First-principles data

crystal & space group & case & functional & lowest zone-center optical phonon frequency (negative if imaginary) [cm⁻¹] \\
\hline
NiYGeSi & Cmcm & - & PET-OMat-S (machine-learned potential) & 69.49 \\
GaNi5P & P4/mmm & - & SevenNet-l3i5 (machine-learned potential) & 121.8 \\
ZnAg2SiSeTe3 & Cm & - & PET-MAD-S 1.6+D3(BJ) (machine-learned potential) & 39.52 \\
C6H7NO3 & P21/m & at 6 GPa & rVV10 & -93.16 \\